Calculated properties

alpha-quartz O<sub>2</sub>Si (space group P3<sub>2</sub>21), Zr<sub>Si</sub>–v<sub>O</sub> pair, charge -1, spin 1/2, about C1 symmetry, nucleus: Zr with 3 O at 1.98 to 2.01 Å, part of the defect and with the most spin by HSE06 (remark: hardly checked against measurements for such a metal; much of the isotropic part may be the PAW potential's error; the isotropic part is numerically unsure by about 3 MHz; the orbital term is left out, and may be large; the isotropic part lacks core polarization) -> principal ⁹¹Zr hyperfine value (smallest in size) -0.24 MHz, principal ⁹¹Zr hyperfine value (middle in size) 28.0 MHz, principal ⁹¹Zr hyperfine value (largest in size) 79.7 MHz
ordered Hf<sub>0.5</sub>Zr<sub>0.5</sub>O<sub>2</sub> (space group Pc), Al<sub>Hf</sub>–v<sub>O</sub> pair, polar orthorhombic phase, Hf and Zr in alternate (001) planes, charge +2, spin 1/2, on the O site with 2 Hf and 2 Zr at a mean 2.19 Å, about C1 symmetry, nucleus: Zr with 7 O at 2.01 to 2.36 Å, 2.36 Å from the atom with the most spin by HSE06 (remark: the isotropic part is numerically unsure by about 3 MHz; the isotropic part lacks core polarization) -> principal ⁹¹Zr hyperfine value (smallest in size) 1.43 MHz, principal ⁹¹Zr hyperfine value (middle in size) 3.26 MHz, principal ⁹¹Zr hyperfine value (largest in size) 3.60 MHz
O<sub>4</sub>SiZr (space group I4<sub>1</sub>/amd), v<sub>Zr</sub>, charge -3, spin 1/2, about Cs symmetry, nucleus: Zr with 8 O at 2.10 to 2.31 Å, 4.22 Å from the atom with the most spin by HSE06 (remark: this charge is never the stable one; the state is in doubt; the isotropic part is numerically unsure by about 3 MHz; the isotropic part lacks core polarization) -> principal ⁹¹Zr hyperfine value (smallest in size) 0.62 MHz, principal ⁹¹Zr hyperfine value (middle in size) 0.94 MHz, principal ⁹¹Zr hyperfine value (largest in size) 1.18 MHz
monoclinic O<sub>2</sub>Zr, v<sub>O</sub>–v<sub>O</sub> pair, charge +1, spin 1/2, on the O site with 4 Zr at a mean 2.21 Å and the O site with 3 Zr at a mean 2.09 Å, about C1 symmetry, nucleus: Zr with 7 O at 2.06 to 2.27 Å, 3.41 Å from the atom with the most spin by HSE06 (remark: hardly checked against measurements for such a metal; much of the isotropic part may be the PAW potential's error; the isotropic part is numerically unsure by about 3 MHz; the orbital term is left out, and may be large; the isotropic part lacks core polarization) -> principal ⁹¹Zr hyperfine value (smallest in size) -6.33 MHz, principal ⁹¹Zr hyperfine value (middle in size) -6.88 MHz, principal ⁹¹Zr hyperfine value (largest in size) -7.73 MHz
diamond cubic Si, Zr<sub>i</sub>, charge +1, spin 3/2, about Td symmetry, nucleus: Zr with 10 Si at 2.52 to 2.81 Å, part of the defect and with the most spin by HSE06 (remark: hardly checked against measurements for such a metal; much of the isotropic part may be the PAW potential's error; the isotropic part is numerically unsure by about 3 MHz; the orbital term is left out, and may be large; the isotropic part lacks core polarization) -> principal ⁹¹Zr hyperfine value (smallest in size) 26.1 MHz, principal ⁹¹Zr hyperfine value (middle in size) 26.1 MHz, principal ⁹¹Zr hyperfine value (largest in size) 26.1 MHz